DFT results

orthorhombic Ca$_2$InN (Cmcm, #63), (011) surface | r2SCAN | WF: 2.92 eV
monoclinic Ba$_6$RhAu$_3$ (P2$_1$/c, #14), (10-3) surface | r2SCAN | WF: 2.39 eV
Pd4Au (Immm), (001) surface | r2SCAN | WF: 5.19 eV
CuSbSe (Pnma), (301) surface | r2SCAN | WF: 4.76 eV
orthorhombic CuBi (Pmma, #51), (001) surface | r²SCAN+rVV10 | WF: 3.93 eV
orthorhombic Ca$_2$Au$_3$ (Immm, #71), (011) surface | r2SCAN | WF: 3.50 eV
hexagonal HfZr$_3$ (P6/mmm, #191), (20-21) surface | r2SCAN | WF: 3.83 eV
tetragonal LiPb$_3$ (I4/mmm, #139), (110) surface | r2SCAN | WF: 3.64 eV
Sc2Te (Pnma), (001) surface | r2SCAN | WF: 3.57 eV
Sc4AsS2 (Cmcm), (023) surface | r2SCAN | WF: 3.29 eV
FeB-type YPt (Pnma, #62), (100) surface | r2SCAN | WF: 2.47 eV
L10 PdAg, (110) surface | r2SCAN | WF: 4.76 eV